Calculated properties

| Compound | Case | Method | Remark | log10 of the net rate per site in s⁻¹ at 150 °C, ignoring competing reactions | log10 of the net rate per site in s⁻¹ at 250 °C, ignoring competing reactions | log10 of the net rate per site in s⁻¹ at 350 °C, ignoring competing reactions | log10 of the net rate per site in s⁻¹ at 450 °C, ignoring competing reactions |
|---|---|---|---|---|---|---|---|
| OH-terminated amorphous HfO2 (6.7 OH nm⁻²) | reaction O-H* + CoCp(CO)2 → O-Co(CO)2* + CpH (CoCp(CO)2 = dicarbonyl(cyclopentadienyl)cobalt), 1.19 nm² cell, gas at 10 Pa | transition-state theory on ωB97M-V//r²SCAN+rVV10 | r2SCAN+rVV10 missed its lab check on sticking probabilities; one patch of a glass that a learned potential made; other bonds change too; the saddle may be that of another motion; with estimated vibrations | -14.7 | -12.0 | -10.2 | -8.9 |